First-principles data

bare W(110) versus amorphous Si3N4 with 4.3 NH2 and 4.3 NH per nm², initial uptake of HfCl4 after the inhibitor N,N-dimethylaniline (100 Pa; a layer with a one-molecule gap in each cell wherever it stays), precursor at 10 Pa by transition-state theory on optB88-vdW//r²SCAN+rVV10 (no better than guessing on published processes) (remark: r2SCAN+rVV10 missed its lab check on sticking probabilities; first steps on ideal surfaces, not a film's selectivity; one patch of a glass that a learned potential made; the slab has a lower form; this approach missed its lab check on selectivity; uptake on Si3N4 may be too high; uptake on W(110) may be too high) → log10 of the relative uptake rate on W(110) versus Si3N4 at 150 °C 0.0, log10 of the relative uptake rate on W(110) versus Si3N4 at 250 °C 0.0, log10 of the relative uptake rate on W(110) versus Si3N4 at 350 °C 0.0